Calculated properties

PdCoMn₄Ti₆ (I4/mmm) / r²SCAN / density of states within about 0.4 eV of the Fermi level 0.729 states/eV per atom